DFT results

1. orthorhombic Mg2ThS4 (#65): DFT (PBEsol) (remark: without LO-TO splitting) highest-frequency Γ mode without LO–TO splitting 308 cm⁻¹
2. monoclinic CsAlTe2 (#15): GAM average electron effective mass 0.72 m_e
3. trigonal BaAlP2O8 (#164): HSE06 hybrid DFT V/N 14 Å^3/atom
4. tetragonal GdCuOSe (#129): HSEsol maximum site-projected spin moment 6.924 μ_B